Simulation summary

[PBEsol (partly with r2SCAN force constants) + T-matrix and Boltzmann transport] 4H-SiC in P63mc, Zn substituting for C, 4H, C(h) site, charge state +1, 3 unpaired electrons, free-carrier scattering neglected, directionally averaged (remark: the same calculation in r2SCAN missed its lab check on dopants that give free carriers; the defect's scattering is probably a little low; leaves out scattering by the defect's spin or reorientation; from a small supercell, whose images affect the defect strongly): lattice thermal conductivity at 300 K (1e17 defects/cm³) = 420 W/(m K), lattice thermal conductivity at 300 K (1e18 defects/cm³) = 391 W/(m K), lattice thermal conductivity at 300 K (1e19 defects/cm³) = 304 W/(m K), lattice thermal conductivity at 300 K (1e20 defects/cm³) = 157 W/(m K)
[r2SCAN + T-matrix and Boltzmann transport] zinc-blende GaAs in F-43m, Cu on Ga's site, charge -2, no free-carrier scattering, 1e20 defects/cm³ (remark: this method missed its lab check on dopants that give free carriers; the change in the bonds probably reaches beyond the atoms calculated): lattice thermal conductivity at 300 K (with only the defect's mass change) = 42.4 W/(m K)
[r2SCAN + T-matrix and Boltzmann transport] α-Al2O3 in R-3c, N interstitial, -3 charge state, excluding phonon scattering by free carriers, isotropic average (remark: this method missed its lab check on dopants that give free carriers; the defect's scattering is probably a little low): lattice thermal conductivity at 300 K (1e17 defects/cm³) = 39.5 W/(m K), lattice thermal conductivity at 300 K (1e18 defects/cm³) = 39.3 W/(m K), lattice thermal conductivity at 300 K (1e19 defects/cm³) = 37.5 W/(m K), lattice thermal conductivity at 300 K (1e20 defects/cm³) = 28.3 W/(m K), lattice thermal conductivity at 300 K (1e21 defects/cm³) = 15.1 W/(m K)
[PBEsol (partly with r2SCAN force constants) + T-matrix and Boltzmann transport] wurtzite AlN in P63mc, Ta on Al's site, charge +2, no free-carrier scattering, 1e20 defects/cm³ (remark: the same calculation in r2SCAN missed its lab check on dopants that give free carriers; the defect's scattering is probably a little low): lattice thermal conductivity at 300 K (perpendicular to c) = 94.1 W/(m K), lattice thermal conductivity at 300 K (along c) = 97.0 W/(m K)
[PBEsol (partly with r2SCAN force constants) + T-matrix and Boltzmann transport] beta-Si3N4 in P63/m, Y on Si's site, charge -1, no free-carrier scattering, averaged over directions (remark: the same calculation in r2SCAN missed its lab check on dopants that give free carriers; the defect's scattering is probably a little low; rough, as it's largely extrapolated to long waves; this method makes the pure crystal's conductivity far too high): lattice thermal conductivity at 300 K (1e21 defects/cm³) = 15.4 W/(m K)
[r2SCAN + T-matrix and Boltzmann transport] zinc-blende InAs in F-43m, Ca on In's site, charge -1, no free-carrier scattering, 1e20 defects/cm³ (remark: this method missed its lab check on dopants that give free carriers; the defect's scattering is probably a little low; the host's gap nearly or wholly closes in this functional): lattice thermal conductivity at 300 K (with only the defect's force-constant change) = 11.6 W/(m K)
[HSE06 (partly with r2SCAN force constants) + T-matrix and Boltzmann transport] cubic BN, Ga substituting for B, electrically neutral (remark: the same calculation in r2SCAN missed its lab check): lattice thermal conductivity at 300 K (1e17 defects/cm³) = 900 W/(m K), lattice thermal conductivity at 300 K (1e18 defects/cm³) = 864 W/(m K), lattice thermal conductivity at 300 K (1e19 defects/cm³) = 708 W/(m K), lattice thermal conductivity at 300 K (1e20 defects/cm³) = 374 W/(m K), lattice thermal conductivity at 300 K (1e21 defects/cm³) = 117 W/(m K)
[r2SCAN + T-matrix and Boltzmann transport] bixbyite In2O3, H interstitial, defects of charge +1 at 1 × 10²⁰ cm⁻³, no scattering by free electrons or holes (remark: this method missed its lab check on dopants that give free carriers; the defect's scattering is probably a little low): lattice thermal conductivity at 300 K (free paths limited by boundaries to 20 nm) = 3.65 W/(m K), lattice thermal conductivity at 300 K (free paths limited by boundaries to 100 nm) = 6.08 W/(m K), lattice thermal conductivity at 300 K (free paths limited by boundaries to 1000 nm) = 10.2 W/(m K)
[HSE06 (partly with r2SCAN force constants) + T-matrix and Boltzmann transport] aluminum arsenide AlAs, Cu substituting for Al, defects of charge -2 at 1 × 10²⁰ cm⁻³, no scattering by free electrons or holes (remark: the same calculation in r2SCAN missed its lab check on dopants that give free carriers; the defect's scattering is probably a little low): lattice thermal conductivity at 300 K (free paths limited by boundaries to 20 nm) = 6.80 W/(m K), lattice thermal conductivity at 300 K (free paths limited by boundaries to 100 nm) = 14.3 W/(m K), lattice thermal conductivity at 300 K (free paths limited by boundaries to 1000 nm) = 26.7 W/(m K)
[HSE06 (partly with r2SCAN force constants) + T-matrix and Boltzmann transport] zinc blende AlP, Cu interstitial, defects of charge +1 at 1 × 10²⁰ cm⁻³, no scattering by free electrons or holes (remark: the same calculation in r2SCAN missed its lab check on dopants that give free carriers; the defect's scattering is probably a little low): lattice thermal conductivity at 300 K (free paths limited by boundaries to 20 nm) = 10.8 W/(m K), lattice thermal conductivity at 300 K (free paths limited by boundaries to 100 nm) = 20.8 W/(m K), lattice thermal conductivity at 300 K (free paths limited by boundaries to 1000 nm) = 32.3 W/(m K)
[PBEsol (partly with r2SCAN force constants) + T-matrix and Boltzmann transport] monoclinic Ga2O3, Pt substituting for Ga, octahedrally coordinated Ga site, q = +1, defect density 1e20 cm⁻³, without phonon-carrier scattering, orientation-averaged (remark: the same calculation in r2SCAN missed its lab check on dopants that give free carriers): lattice thermal conductivity at 300 K (with only the defect's mass change) = 14.1 W/(m K)
[PBEsol (partly with r2SCAN force constants) + T-matrix and Boltzmann transport] zinc selenide ZnSe, Be substituting for Zn, electrically neutral (remark: the same calculation in r2SCAN missed its lab check; a lower structure may have been missed; this charge state may not be the stable one): lattice thermal conductivity at 300 K (1e17 defects/cm³) = 18.2 W/(m K), lattice thermal conductivity at 300 K (1e18 defects/cm³) = 18.1 W/(m K), lattice thermal conductivity at 300 K (1e19 defects/cm³) = 17.8 W/(m K), lattice thermal conductivity at 300 K (1e20 defects/cm³) = 15.8 W/(m K), lattice thermal conductivity at 300 K (1e21 defects/cm³) = 9.66 W/(m K)
[r2SCAN + T-matrix and Boltzmann transport] magnesium oxide MgO, In substituting for Mg, defects of charge +1 at 1 × 10²⁰ cm⁻³, no scattering by free electrons or holes (remark: this method missed its lab check on dopants that give free carriers; the defect's scattering is probably a little low): lattice thermal conductivity at 300 K (free paths limited by boundaries to 20 nm) = 16.8 W/(m K), lattice thermal conductivity at 300 K (free paths limited by boundaries to 100 nm) = 25.4 W/(m K), lattice thermal conductivity at 300 K (free paths limited by boundaries to 1000 nm) = 33.0 W/(m K)
[r2SCAN + T-matrix and Boltzmann transport] zinc blende Ge0.5Si0.5, Ca substituting for Si, ordered model, q = -2, Ca relaxed off-site, without phonon–carrier scattering (remark: this method missed its lab check on dopants that give free carriers; the real, disordered material conducts heat much less well): lattice thermal conductivity at 300 K (1e17 defects/cm³) = 126 W/(m K), lattice thermal conductivity at 300 K (1e18 defects/cm³) = 113 W/(m K), lattice thermal conductivity at 300 K (1e19 defects/cm³) = 75.3 W/(m K), lattice thermal conductivity at 300 K (1e20 defects/cm³) = 32.0 W/(m K)
[PBEsol (partly with r2SCAN force constants) + T-matrix and Boltzmann transport] zinc indium gallium oxide ZnInGaO4 in R3m, Hf substituting for Zn, ordered approximant, +2 charged defect, excl. free-carrier scattering, directional avg. (remark: the same calculation in r2SCAN missed its lab check on dopants that give free carriers; the defect's scattering is probably a little low; the real, disordered material conducts heat much less well): lattice thermal conductivity at 300 K (1e17 defects/cm³) = 23.2 W/(m K), lattice thermal conductivity at 300 K (1e18 defects/cm³) = 23.1 W/(m K), lattice thermal conductivity at 300 K (1e19 defects/cm³) = 22.4 W/(m K), lattice thermal conductivity at 300 K (1e20 defects/cm³) = 18.4 W/(m K), lattice thermal conductivity at 300 K (1e21 defects/cm³) = 10.2 W/(m K)
[PBEsol (partly with r2SCAN force constants) + T-matrix and Boltzmann transport] alpha-BeO, B substituting for Be, +1 charge state, excluding phonon scattering by free carriers, isotropic average (remark: the same calculation in r2SCAN missed its lab check on dopants that give free carriers; the defect's scattering is probably a little low): lattice thermal conductivity at 300 K (1e17 defects/cm³) = 371 W/(m K), lattice thermal conductivity at 300 K (1e18 defects/cm³) = 369 W/(m K), lattice thermal conductivity at 300 K (1e19 defects/cm³) = 354 W/(m K), lattice thermal conductivity at 300 K (1e20 defects/cm³) = 273 W/(m K), lattice thermal conductivity at 300 K (1e21 defects/cm³) = 148 W/(m K)
[HSE06 (partly with r2SCAN force constants) + T-matrix and Boltzmann transport] Ge, Si interstitial, defects of charge +2 at 1 × 10²⁰ cm⁻³, no scattering by free electrons or holes (remark: the same calculation in r2SCAN missed its lab check on dopants that give free carriers; from a small supercell, whose images affect the defect strongly): lattice thermal conductivity at 300 K (free paths limited by boundaries to 20 nm) = 6.60 W/(m K), lattice thermal conductivity at 300 K (free paths limited by boundaries to 100 nm) = 12.7 W/(m K), lattice thermal conductivity at 300 K (free paths limited by boundaries to 1000 nm) = 23.5 W/(m K)
[HSE06 (partly with r2SCAN force constants) + T-matrix and Boltzmann transport] C in Fd-3m, B on C's site, charge -1, no free-carrier scattering (remark: the same calculation in r2SCAN missed its lab check on dopants that give free carriers): lattice thermal conductivity at 300 K (1e17 defects/cm³) = 2620 W/(m K), lattice thermal conductivity at 300 K (1e18 defects/cm³) = 2610 W/(m K), lattice thermal conductivity at 300 K (1e19 defects/cm³) = 2580 W/(m K), lattice thermal conductivity at 300 K (1e20 defects/cm³) = 2290 W/(m K), lattice thermal conductivity at 300 K (1e21 defects/cm³) = 1440 W/(m K)
[HSE06 (partly with r2SCAN force constants) + T-matrix and Boltzmann transport] aluminum antimonide AlSb, Si substituting for Sb, defects of charge -1 at 1 × 10²⁰ cm⁻³, no scattering by free electrons or holes (remark: the same calculation in r2SCAN missed its lab check on dopants that give free carriers; the defect's scattering is probably a little low): lattice thermal conductivity at 300 K (with only the defect's force-constant change) = 60.5 W/(m K)
[PBEsol (partly with r2SCAN force constants) + T-matrix and Boltzmann transport] cubic BAs in F-43m, Cl on As's site, neutral, 2 unpaired electrons (remark: the same calculation in r2SCAN missed its lab check; leaves out scattering by the defect's spin or reorientation; from a small supercell, whose images affect the defect strongly): lattice thermal conductivity at 300 K (1e17 defects/cm³) = 1230 W/(m K), lattice thermal conductivity at 300 K (1e18 defects/cm³) = 1060 W/(m K), lattice thermal conductivity at 300 K (1e19 defects/cm³) = 493 W/(m K), lattice thermal conductivity at 300 K (1e20 defects/cm³) = 131 W/(m K), lattice thermal conductivity at 300 K (1e21 defects/cm³) = 42.8 W/(m K)
[HSE06 (partly with r2SCAN force constants) + T-matrix and Boltzmann transport] wurtzite GaN in P63mc, Zn on Ga's site, charge -1, no free-carrier scattering, 1e20 defects/cm³, averaged over directions (remark: the same calculation in r2SCAN missed its lab check on dopants that give free carriers; the defect's scattering is probably a little low): lattice thermal conductivity at 300 K (free paths limited by boundaries to 20 nm) = 19.1 W/(m K), lattice thermal conductivity at 300 K (free paths limited by boundaries to 100 nm) = 49.0 W/(m K), lattice thermal conductivity at 300 K (free paths limited by boundaries to 1000 nm) = 108 W/(m K)